DFT results

RPBE//rev-vdW-DF2 gives CHC adsorbed on Mo(110) (remark: the same calculation in rev-vdW-DF2 missed its lab check) a formation energy (against CH4(g) and H2(g)) of 1.72 eV.
DFT-r2SCAN predicts that an O atom (bonded to 2 In, 1 Ga and 1 Zn; 3.88 Å from the defect) at an O vacancy holding one H (charge -1; as H on metal; the missing O was bonded to 1 In, 1 Ga and 1 Zn; nearest metals In at 1.6 Å, Ga at 1.7 Å, Zn at 2.5 Å, Zn at 2.7 Å and Ga at 3.7 Å) in am-InGaZnO$_{4}$ (remark: such values missed their lab check; a learned potential made the glass; metals trap two of the electrons, and in HSE06 such forms are almost never as stable as charge +1) has a quadrupole coupling C_Q of ¹⁷O of -3.41 MHz and a field-gradient asymmetry η of 0.61.
optB88-vdW//r²SCAN+rVV10 gives an inhibitor layer of aniline (bound by aniline → C6H6N* + H*) on pristine amorphous HfO$_{2}$ (surface cell area 1.19 nm²) (remark: r2SCAN+rVV10 missed its lab check on layers' densities and losses; one patch of a glass that a learned potential made) a reaction energy per added molecule (from 0 to 0.8 per nm²) of -1.86 eV, a reaction energy per added molecule (from 0.8 to 1.7 per nm²) of -2.07 eV and a reaction energy per added molecule (from 1.7 to 2.5 per nm²) of -0.97 eV.
r²SCAN-D4//PBE0-D3(BJ) predicts that the gas-phase reaction HCOOH → H2O + CO (remark: not checked against measurements) has a reaction enthalpy at 298 K of 65.4 kJ/mol.
scalar-relativistic MP2 predicts that an isolated system of one neutral arsenic atom and one neutral cadmium atom (lowest potential curve found, separated-atom asymptote set to zero) (remark: not checked against measurements) has an interaction energy (0.8 Å apart) of 467.0 eV, an interaction energy (0.9 Å apart) of 289.8 eV, an interaction energy (1 Å apart) of 178.7 eV, an interaction energy (1.1 Å apart) of 111.2 eV, an interaction energy (1.2 Å apart) of 70.17 eV and an interaction energy (1.3 Å apart) of 44.93 eV.
harmonic transition-state theory on optB88-vdW//rev-vdW-DF2 gives the reaction ZrI4* + Si* → ZrI3* + SiI* on Si-terminated ZrSi2(021) (axes c < a < b) (remark: the same calculation in rev-vdW-DF2 missed its lab check on barriers) a log10 of the forward rate constant in s⁻¹ (200 °C, per site at unit coverages) of 8.6, a log10 of the forward rate constant in s⁻¹ (300 °C, per site at unit coverages) of 9.2, a log10 of the forward rate constant in s⁻¹ (400 °C, per site at unit coverages) of 9.6 and a log10 of the backward rate constant in s⁻¹ (300 °C, per site at unit coverages) of 7.4.
r²SCAN+rVV10 predicts that SnEt4 adsorbed on α-cristobalite SiO2(101) with 4.9 single silanols per nm² (undissociated, 0.61 molecules/nm²) (remark: this method missed its lab check) has an adsorption energy (negative if bound) of -0.70 eV.
rev-vdW-DF2 gives SiHOH adsorbed on Si-terminated tetragonal MoSi2(112) a net Bader charge on the adsorbate of 0.17 e, a work function change on adsorption (one adsorbate per 1.24 nm²) of 0.25 eV and a highest harmonic wavenumber of the adsorbate of 3590 cm-1.
r²SCAN on r²SCAN+rVV10 geometries gives a surface Ti atom (bonded to 5 O and F; 2.8 Å below the surface's top heavy atom; one of 6 alike) of fluorinated anatase TiO2(101), with 5.2 terminal F and 5.2 bridging F per nm² a Bader charge of Ti (ground state) of 2.34 e and a Bader charge of Ti (with the core hole, counting its charge) of 2.13 e.
HISS predicts that hydrogen interstitial defect in a-In-Zn-O, In/Zn = 5/1 (N = 174 atoms, sample 7, E$_{F}$ − E$_{CBM}$ = 0, with respect to ½H$_{2}$) (remark: a learned potential made the glass; not checked against measurements) has a formation energy at the most stable site (charge +1) of -1.38 eV, a formation energy at the most stable site (charge -1, counting only the hydride at -1) of 0.57 eV and a formation energy at the most stable site (charge -1, as a hydroxyl beside two trapped electrons) of 0.81 eV.
DFT-HSE06 predicts that a Si atom (bonded to 4 O at 1.59 to 1.61 Å; 6.1 Å into the amorphous SiO2 from the interface) in a stack of SiO$_{2}$ on the (001) surface of relaxed Si$_{0.75}$Ge$_{0.25}$ (remark: one small model of the interface; the alloy is an ordered stand-in) has an intrinsic-atomic-orbital (IAO) charge of Si (ground state) of 1.86 e.
r²SCAN ΔSCF on HSE06 geometries predicts that an O atom (bonded to 1 Si at 1.61 Å, 1 In at 2.02 Å and 1 Zn at 2.30 Å; 2.6 Å from the defect's centre; 0.5 Å into the amorphous SiO2 from the interface) at an O vacancy with added F (charge +1; 2.1 Å into the amorphous SiO2 from the interface) in a stack of amorphous SiO2 on amorphous InGaZnO4 (remark: atoms' shifts narrowly missed their lab check; one small model of the interface; includes a wider rearrangement of the stack; atoms move off their sites) has a core-level O 1s binding-energy shift (relative to the same atom without the defect) of 1.13 eV.
r²SCAN+rVV10 predicts that gadolinium–titanium co-doped tetragonal ZrO$_{2}$ (P42/nmc), on 12.5% and 6.25% of cation sites respectively, with 3.12% of O sites vacant as compensation (cell and ions relaxed to zero stress, single Zr$_{26}$Gd$_{4}$Ti$_{2}$O$_{62}$ SQS cell) (remark: the tetragonal cell is distorted, and is tetragonal only on average; the cell is held, and may deform if free) has an effective polar phonon frequency of 248 cm-1.
transition-state theory on optB88-vdW//r²SCAN+rVV10 predicts that the reaction Ru(tmm)(CO)3 → Ru(tmm)(CO)2* + CO (Ru(tmm)(CO)3 = tricarbonyl(trimethylenemethane)ruthenium) at a full inhibitor layer of trimethoxy(propyl)silane (bound by Si(nPr)(OMe)3 + H* → SiC5H13O2* + CH4O; 1.8 per nm²), less one molecule per cell, on TiN(111) surface with a full O monolayer at bulk-continuation N sites, one in three O present as O-H (1.62 nm² surface unit cell, gas-phase pressure of 10 Pa) (remark: not checked against measurements; a spectator ligand has slipped on or left its metal; from a constrained structure, not a true saddle; other bonds change too; the top may be a constrained point on the way into the layer; with estimated vibrations) has a log10 of the net rate per site in s⁻¹, ignoring competing reactions (150 °C) of -13.8, a log10 of the net rate per site in s⁻¹, ignoring competing reactions (250 °C) of -11.2 and a log10 of the net rate per site in s⁻¹, ignoring competing reactions (350 °C) of -9.5.
HSE06 on r²SCAN geometries gives O_Sb at the (111) CTB in cubic gallium antimonide (GaSb) (#216) (rotational twin, defect charge q = +1) (remark: not checked against measurements) a segregation energy (on the site nearest the fault plane, negative if bound, from the side of the polar fault on which the guest's energy is lower) of -0.061 eV.
rev-vdW-DF2 predicts that the reaction Rh(hfac)(CO)2(g) + 1/2 Si2H6(g) → Rh(s) + SiH3OC(CF3)(CHC(CF3)(O))(g) + 2 CO(g) (hfac: hexafluoroacetylacetonate) (remark: this method missed its lab check, putting depositions too far uphill) has an electronic reaction energy of 0.88 eV, a reaction free energy with each gas at 1 bar (200 °C) of -0.28 eV, a reaction free energy with each gas at 1 bar (300 °C) of -0.51 eV and a reaction free energy with each gas at 1 bar (400 °C) of -0.73 eV.